Simulation summary

calcium tetraborate [Cmcm, orthorhombic], biaxial ε∥ = +3.6%, (001) plane | DFT (PBEsol) | electron effective mass: 0.66 m_e